Within DFT-r2SCAN, orthorhombic YAu (Cmcm) is found to have a real part of the dielectric constant at a wavelength of 633 nm of -9.2 and an ε2 at 633 nm of 13.
tetragonal Ba2MgPt3Ga4 (P-4m2) was studied in DFT-r2SCAN, where its real part of the dielectric constant at a wavelength of 633 nm equals -5.3 and its ε2 at 633 nm equals 15.
Within DFT-r2SCAN, tetragonal VRh6Ga (P4/mmm) is found to have a real part of the dielectric constant at a wavelength of 633 nm of -19 and an ε2 at 633 nm of 57.
tetragonal Ti3CrMn4 (P4/mmm) was studied in DFT-r2SCAN, where its real part of the dielectric constant at a wavelength of 633 nm equals 0.69 and its ε2 at 633 nm equals 14.
tetragonal Ba2Ag7In (P-4m2) was studied in DFT-r2SCAN, where its real part of the dielectric constant at a wavelength of 633 nm equals -12 and its ε2 at 633 nm equals 13.
cubic ScPtCu4 (F-43m) was studied in DFT-r2SCAN, where its real part of the dielectric constant at a wavelength of 633 nm equals 3.0 and its ε2 at 633 nm equals 15.
tetragonal La2RhAu3Sn4 (P-4m2) was studied in DFT-r2SCAN, where its real part of the dielectric constant at a wavelength of 633 nm equals -1.5 and its ε2 at 633 nm equals 18.
Within DFT-r2SCAN, tetragonal Zr3Au2 (P4/mmm) is found to have a real part of the dielectric constant at a wavelength of 633 nm of -6.6 and an ε2 at 633 nm of 16.
Within DFT-r2SCAN, TiIr (Amm2) is found to have a real part of the dielectric constant at a wavelength of 633 nm of 7.6 and an ε2 at 633 nm of 26.
Within DFT-r2SCAN, Ca4InGe3 (Pmm2) is found to have a real part of the dielectric constant at a wavelength of 633 nm of 9.9 and an ε2 at 633 nm of 14.
Within DFT-r2SCAN, orthorhombic MnCo4Ga3 (Pmmm) is found to have a real part of the dielectric constant at a wavelength of 633 nm of 4.2 and an ε2 at 633 nm of 17.
Within DFT-r2SCAN, tetragonal CaLa2Pt4Ga3 (P-4m2) is found to have a real part of the dielectric constant at a wavelength of 633 nm of -0.39 and an ε2 at 633 nm of 12.
Cu4AuAl (C2/m) was studied in DFT-r2SCAN, where its real part of the dielectric constant at a wavelength of 633 nm equals -13 and its ε2 at 633 nm equals 4.5.
Within r²SCAN+rVV10, tetragonal La5AsSe4 (I4/mmm) is found to have a real part of the dielectric constant at a wavelength of 633 nm of 1.2 and an ε2 at 633 nm of 2.9.
Hf5TiC6 (C2/m) was studied in DFT-r2SCAN, where its real part of the dielectric constant at a wavelength of 633 nm equals 3.8 and its ε2 at 633 nm equals 15.
trigonal Hf2Zr3N4 (P-3m1) was studied in DFT-r2SCAN, where its real part of the dielectric constant at a wavelength of 633 nm equals -7.5 and its ε2 at 633 nm equals 9.2.